rhombohedral CaAl2B2O7 [No. 155] by DFT-r2SCAN => static dielectric constant 5.2
SrTiF6 [R-3m], -1.5% biaxial strain in the (0001) plane by DFT-PBEsol => static dielectric constant 20.2
tetragonal AgPbTeF [No. 129], external pressure of 3 GPa by DFT-r2SCAN => static dielectric constant 53.3
SrRuHgH6 [R3m] by DFT-PBEsol => static dielectric constant 41.7
tetragonal ordered GaP0.75Sb0.25 [No. 121] by DFT-PBEsol (remark: doubtful) => static dielectric constant 14.5
rhombohedral ordered Cd0.25Mg0.75S [No. 166] by DFT-PBEsol => static dielectric constant 18.0
2H-YCuO2 [No. 194], +2.4% shear, axes [11-20] and [1-100] by DFT-r2SCAN => static dielectric constant 10.3
trigonal SrPbSO6 [No. 149] by DFT-r2SCAN => static dielectric constant 14.6
rhombohedral YAl3O6 [No. 146], +2.25% uniaxial strain parallel to [0001] by DFT-PBEsol => static dielectric constant 14.0
cotunnite-type ZrO2 [Pnma] by DFT-PBEsol => static dielectric constant 27.2 [experiment: ZrO2 (tetragonal, P42/nmc): static permittivity = 26 (ceramic, 298 K, at 100 kHz)]
monoclinic Rb2Li2ThO4 [No. 12], under biaxial strain of +1.5% in the (010) plane by DFT-r2SCAN => static dielectric constant 13.4
BeCd4SSe4 [R3m] by DFT-PBEsol (remark: doubtful) => static dielectric constant 10.9
monoclinic Ba2Bi2O2S3 [No. 12], under biaxial strain of -2.25% in the (100) plane, other dimensions fixed by DFT-PBEsol => static dielectric constant 30.4
monoclinic SnPbSi2O8 [No. 12] by DFT-PBEsol (remark: doubtful) => static dielectric constant 17.5
tetragonal HgCdC4N4S4 [No. 82], -1.5% uniaxial strain parallel to [100] by DFT-PBEsol (remark: doubtful: the cell isn't fully relaxed) => static dielectric constant 5.8
SrHOBr [P63mc] by r2SCAN+D3(BJ) => static dielectric constant 6.3